Calculated properties

a-InGaZnO<sub>4</sub> obtained at a quenching rate of 270 K ps⁻¹, O atom (bonded to 2 In and 2 Zn; to 3 In and 1 Zn without the defect; 3.44 Å from the defect) at interstitial H (charge +1; as a hydroxyl; nearest metals Zn at 2.6 Å, Zn at 2.6 Å, Zn at 2.7 Å, In at 2.9 Å and Ga at 3.1 Å) by r2SCAN meta-GGA (remark: not checked against measurements; a learned potential made the glass; without the cell's charged background, about 0.2 eV higher per unit of positive charge; with the core hole its sign may differ) -> initial-state O 1s core-level shift (CLS) from the mean O binding energy in the defect-free film 0.16 eV, initial-state ΔBE(O 1s) vs. the same atom without the defect 0.27 eV
amorphous oxide with a metal composition of In:Ga:Zn = 2:1:1, O atom (bonded to 4 In; 3.71 Å from the defect) at interstitial H (charge +1; as a hydroxyl; nearest metals In at 2.6 Å, In at 2.8 Å, In at 2.8 Å, In at 3.0 Å and Ga at 3.1 Å) by r2SCAN meta-GGA (remark: not checked against measurements; a learned potential made the glass; without the cell's charged background, about 0.2 eV higher per unit of positive charge; with the core hole its sign may differ) -> initial-state O 1s core-level shift (CLS) from the mean O binding energy in the defect-free film 0.06 eV, initial-state ΔBE(O 1s) vs. the same atom without the defect 0.04 eV
a-InZnO (In:Zn = 1:1), O atom (bonded to 3 In and 1 Zn; 3.66 Å from the defect) at interstitial H (charge -1; as a hydroxyl; nearest metals Zn at 2.0 Å, In at 2.4 Å, In at 2.7 Å, In at 2.7 Å and In at 3.0 Å) by r2SCAN meta-GGA (remark: not checked against measurements; a learned potential made the glass; metals trap two of the electrons, and in HSE06 such forms are almost never as stable as charge +1; without the cell's charged background, about 0.2 eV higher per unit of positive charge; with the core hole its sign may differ) -> initial-state O 1s core-level shift (CLS) from the mean O binding energy in the defect-free film -0.49 eV, initial-state ΔBE(O 1s) vs. the same atom without the defect -0.04 eV
a-Ga<sub>2</sub>O<sub>3</sub>, O atom (bonded to 3 Ga; 2.23 Å from the defect) at an O vacancy (charge +2; the missing O was bonded to 3 Ga; nearest metals Ga at 2.2 Å, Ga at 2.3 Å, Ga at 2.7 Å, Ga at 3.3 Å and Ga at 3.8 Å) by r2SCAN meta-GGA (remark: not checked against measurements; a learned potential made the glass; without the cell's charged background, about 0.2 eV higher per unit of positive charge; with the core hole its sign may differ) -> initial-state O 1s core-level shift (CLS) from the mean O binding energy in the defect-free film 0.79 eV, initial-state ΔBE(O 1s) vs. the same atom without the defect 0.94 eV
amorphous oxide with a metal composition of In:Ga:Zn = 2:2:1, O atom (bonded to 1 In, 1 Ga and 1 Zn; 2.83 Å from the defect) at interstitial H (charge -1; as H on metal; nearest metals Ga at 1.7 Å, Zn at 1.8 Å, Zn at 2.7 Å, Ga at 3.0 Å and Ga at 3.1 Å) by r2SCAN meta-GGA (remark: not checked against measurements; a learned potential made the glass; usually not the lowest form at this charge; without the cell's charged background, about 0.2 eV higher per unit of positive charge; with the core hole its sign may differ) -> initial-state O 1s core-level shift (CLS) from the mean O binding energy in the defect-free film -0.77 eV, initial-state ΔBE(O 1s) vs. the same atom without the defect -0.02 eV
amorphous In-Ga-Zn oxide (In:Ga:Zn = 1:1:2), O atom (neighbours Ga at 1.79 Å (which has 4 O), Zn at 1.86 Å (4 O), Zn at 1.95 Å (3 O); 2.41 Å from the defect) at an O vacancy holding two H (charge 0; as two H on metals; the missing O was bonded to 1 In, 1 Ga and 2 Zn; nearest metals In at 1.9 Å, Zn at 2.4 Å, Zn at 2.4 Å, Ga at 2.7 Å and Zn at 3.4 Å) by r2SCAN meta-GGA (remark: not checked against measurements; a learned potential made the glass; includes a lasting rearrangement of the glass; with the core hole its sign may differ) -> initial-state O 1s core-level shift (CLS) from the mean O binding energy in the defect-free film 0.14 eV, initial-state ΔBE(O 1s) vs. the same atom without the defect -0.66 eV
amorphous oxide with a metal composition of In:Ga:Zn = 5:1:3, O atom (neighbours In at 2.03 Å (which has 5 O), In at 2.17 Å (5 O), In at 2.36 Å (7 O), In at 2.38 Å (5 O); 1.8 Å from the defect) at an O vacancy holding one H (charge -1; as H on metal; the missing O was bonded to 3 In and 1 Zn; nearest metals In at 1.7 Å, Zn at 2.1 Å, In at 2.5 Å, In at 2.6 Å and In at 3.4 Å) by r2SCAN meta-GGA (remark: not checked against measurements; a learned potential made the glass; it may ionize in a larger cell; metals trap two of the electrons, and in HSE06 such forms are almost never as stable as charge +1; without the cell's charged background, about 0.2 eV higher per unit of positive charge; with the core hole its sign may differ) -> initial-state O 1s core-level shift (CLS) from the mean O binding energy in the defect-free film -0.56 eV, initial-state ΔBE(O 1s) vs. the same atom without the defect -0.69 eV
a-GaZnO (Ga:Zn = 1:1), O atom (bonded to 1 Ga and 2 Zn; 3.49 Å from the defect) at interstitial H (charge +1; as a hydroxyl; nearest metals Zn at 2.3 Å, Zn at 2.4 Å, Zn at 2.5 Å, Zn at 2.8 Å and Zn at 3.2 Å) by r2SCAN meta-GGA (remark: not checked against measurements; a learned potential made the glass; without the cell's charged background, about 0.2 eV higher per unit of positive charge; with the core hole its sign may differ) -> initial-state O 1s core-level shift (CLS) from the mean O binding energy in the defect-free film -0.24 eV, initial-state ΔBE(O 1s) vs. the same atom without the defect 0.17 eV
amorphous oxide with a metal composition of In:Ga:Zn = 4:2:3, O atom (bonded to 2 In, 1 Ga and 1 Zn; 3.77 Å from the defect) at interstitial H (charge +1; as a hydroxyl; nearest metals Zn at 2.4 Å, Zn at 2.5 Å, Ga at 2.6 Å, In at 2.7 Å and In at 2.8 Å) by r2SCAN meta-GGA (remark: not checked against measurements; a learned potential made the glass; without the cell's charged background, about 0.2 eV higher per unit of positive charge; with the core hole its sign may differ) -> initial-state O 1s core-level shift (CLS) from the mean O binding energy in the defect-free film 0.23 eV, initial-state ΔBE(O 1s) vs. the same atom without the defect 0.02 eV
amorphous oxide with a metal composition of In:Ga:Zn = 5:1:6, O atom (bonded to 1 In and 3 Zn; to 1 In and 2 Zn without the defect; 3.10 Å from the defect) at an O vacancy (charge 0; the missing O was bonded to 2 In and 2 Zn; nearest metals Zn at 1.7 Å, In at 1.8 Å, In at 2.0 Å, Zn at 2.4 Å and Zn at 3.1 Å) by r2SCAN meta-GGA (remark: not checked against measurements; a learned potential made the glass; with the core hole its sign may differ) -> initial-state O 1s core-level shift (CLS) from the mean O binding energy in the defect-free film 0.13 eV, initial-state ΔBE(O 1s) vs. the same atom without the defect -0.11 eV
amorphous oxide with a metal composition of In:Ga:Zn = 1:3:2, O atom (bonded to 2 Ga and 2 Zn; 2.86 Å from the defect) at an O vacancy (charge 0; the missing O was bonded to 3 Ga; nearest metals Ga at 1.4 Å, Ga at 1.6 Å, Ga at 3.3 Å, Zn at 3.3 Å and Zn at 3.3 Å) by r2SCAN meta-GGA (remark: not checked against measurements; a learned potential made the glass; with the core hole its sign may differ) -> initial-state O 1s core-level shift (CLS) from the mean O binding energy in the defect-free film 0.29 eV, initial-state ΔBE(O 1s) vs. the same atom without the defect -0.32 eV
amorphous oxide with a metal composition of In:Ga:Zn = 2:3:1, O atom (bonded to 2 In and 1 Ga; 3.19 Å from the defect) at an O vacancy holding two H (charge +2; as one H on metal and a hydroxyl; the missing O was bonded to 1 In and 2 Ga; nearest metals Ga at 2.0 Å, In at 2.0 Å, Ga at 2.5 Å, Zn at 3.5 Å and Ga at 3.5 Å) by r2SCAN meta-GGA (remark: not checked against measurements; a learned potential made the glass; without the cell's charged background, about 0.2 eV higher per unit of positive charge; with the core hole its sign may differ) -> initial-state O 1s core-level shift (CLS) from the mean O binding energy in the defect-free film 0.06 eV, initial-state ΔBE(O 1s) vs. the same atom without the defect 0.06 eV
a-In<sub>2</sub>O<sub>3</sub>, O atom (bonded to 4 In; to 3 In without the defect; 2.67 Å from the defect) at interstitial H (charge -1; as H on metal; nearest metals In at 2.0 Å, In at 2.0 Å, In at 2.6 Å, In at 2.8 Å and In at 3.4 Å) by r2SCAN meta-GGA (remark: not checked against measurements; a learned potential made the glass; usually not the lowest form at this charge; without the cell's charged background, about 0.2 eV higher per unit of positive charge; with the core hole its sign may differ) -> initial-state O 1s core-level shift (CLS) from the mean O binding energy in the defect-free film 0.09 eV, initial-state ΔBE(O 1s) vs. the same atom without the defect 0.17 eV
amorphous oxide with a metal composition of In:Ga:Zn = 1:1:4, O atom (bonded to 1 In, 1 Ga and 2 Zn; 2.60 Å from the defect) at an O vacancy holding two H (charge 0; as two H on metals; the missing O was bonded to 1 In and 3 Zn; nearest metals Zn at 1.9 Å, Zn at 2.1 Å, Zn at 2.3 Å, In at 2.6 Å and Zn at 3.1 Å) by r2SCAN meta-GGA (remark: not checked against measurements; a learned potential made the glass; with the core hole its sign may differ) -> initial-state O 1s core-level shift (CLS) from the mean O binding energy in the defect-free film 0.29 eV, initial-state ΔBE(O 1s) vs. the same atom without the defect 0.06 eV
amorphous In-Ga-Zn oxide (In:Ga:Zn = 1:2:1), O atom (bonded to 1 In and 2 Ga; 2.84 Å from the defect) at an O vacancy holding one H (charge -1; as H on metal; the missing O was bonded to 1 In, 1 Ga and 1 Zn; nearest metals In at 2.0 Å, Zn at 2.1 Å, Ga at 2.6 Å, Ga at 3.2 Å and Zn at 3.5 Å) by r2SCAN meta-GGA (remark: not checked against measurements; a learned potential made the glass; metals trap two of the electrons, and in HSE06 such forms are almost never as stable as charge +1; includes a lasting rearrangement of the glass; without the cell's charged background, about 0.2 eV higher per unit of positive charge; with the core hole its sign may differ) -> initial-state O 1s core-level shift (CLS) from the mean O binding energy in the defect-free film 0.01 eV, initial-state ΔBE(O 1s) vs. the same atom without the defect 0.07 eV
amorphous oxide with a metal composition of In:Ga:Zn = 3:1:2, O atom (bonded to 3 In; 3.48 Å from the defect) at interstitial H (charge +1; as a hydroxyl; nearest metals Zn at 2.3 Å, Zn at 2.3 Å, In at 2.6 Å, In at 2.9 Å and In at 3.0 Å) by r2SCAN meta-GGA (remark: not checked against measurements; a learned potential made the glass; without the cell's charged background, about 0.2 eV higher per unit of positive charge; with the core hole its sign may differ) -> initial-state O 1s core-level shift (CLS) from the mean O binding energy in the defect-free film -0.12 eV, initial-state ΔBE(O 1s) vs. the same atom without the defect 0.31 eV